DFT (r2SCAN) gives orthorhombic La2NiPd in Amm2 an unsigned quadrupole coupling constant (QCC) of Pd of 109 MHz and a highest ν_NQR(Pd) of 29.5 MHz.

DFT (r2SCAN) gives monoclinic scandium sesquiselenide in C2/c a B_0 of 55 GPa.

DFT (r2SCAN) gives MnCoP in Pnma a plasma frequency ω_p of 2.15 eV, a root-mean-square Fermi velocity of 2.60 ×10⁵ m/s, a ρλ of 32.8 ×10⁻¹⁶ Ω m², a minimum plasma frequency of 2.06 eV, a highest plasma frequency ω_p in any direction of 2.23 eV and a ρ × λ (best axis) of 32.6 ×10⁻¹⁶ Ω m².

DFT (r2SCAN) gives orthorhombic La2Zn2Ga in Cmmm an ε_2^inter(3 eV) of 9.4 and an ε_2^inter(5 eV) of 8.0.